Simulation summary

RPBE//rev-vdW-DF2 predicts that hydrogen loss from adsorbed SiH3Cl (SiH3Cl* → SiH2Cl* + H*) on the Si-terminated C54-TiSi2(111) slab carrying 3.7 preadsorbed N(CH3)2/nm² (periodic surface cell of 1.36 square nanometres) (remark: any barrier to entering the layer is left out; no saddle, as the path falls straight to the products) has a maximum energy along the proposed reaction path, relative to the gas-phase reactant of 0.99 eV.